Computed values

formula & symmetry & case & functional & result \\
\hline
Y$_{3}$PdAl$_{5}$ & No. 157 & neutral Y antisite on the Al site (9-fold site), supercell size: 27 atoms & vdW-DF2 & DOS near E$_{F}$ (about ±0.4 eV) 0.480 states/eV per atom \\
Zn$_{2}$GaNO$_{2}$(100) & No. 36 & t$_{film}$ = 9.6 Å & r2SCAN+D4 & E$_{surf}$ 1.14 J m⁻² \\
strontium tungsten oxide (SrWO$_{4}$) & No. 36 & (010)-oriented surface, t$_{film}$ = 14.5 Å & HISS & theoretical minimum direct band gap 4.652 eV \\
IrRhCo$_{2}$Al$_{4}$ & No. 123 & - & DFT (PBEsol) & DOS near E$_{F}$ (about ±0.4 eV) 0.367 states/eV per atom; spin polarization ratio near the Fermi energy 7.67 %; highest spin magnetic moment among all atomic sites 0.293 Bohr magnetons; mixing energy relative to RhCoAl$_{2}$ and IrCoAl$_{2}$ in the P4/mmm structure 2.532 meV per atom \\
strontium molybdate(VI) (SrMoO$_{4}$) & No. 14 & (001)-oriented surface, t$_{film}$ = 10.5 Å & hybrid DFT (HSE06) & mean NN distance 1.877 Å; height difference between the highest and lowest nuclei in the film 10.16 Å; closest atom–atom distance 1.721 Å \\
Dy2Pd2Cd & P4/mbm & (100) surface, 3.8 Å film & PBEsol+SOC & DOS near E$_{F}$ (about ±0.2 eV) 3.465 states/eV per atom; highest spin magnetic moment among all atomic sites 4.409 Bohr magnetons; largest magnitude of the atomic orbital moment μ$_{L}$ 2.905 Bohr magnetons \\
CaY$_{8}$(110) & No. 139 & t$_{film}$ = 22.6 Å & DFT (LDA) & work function 2.22 eV \\
BaPdGa & P63/mmc & neutral Ba vacancy, 24-atom cell & hybrid DFT (HSE06) & DOS near E$_{F}$ (about ±0.4 eV) 0.615 states/eV per atom \\